Computed values

| Compound | Symmetry | Method | Bulk elastic modulus [GPa] |
|---|---|---|---|
| C₄H₄N₈ | P2₁/c, no. 14 | DFT-r2SCAN | 12 |
| YCo₃B₂ | P6/mmm, no. 191 | DFT-r2SCAN | 206 |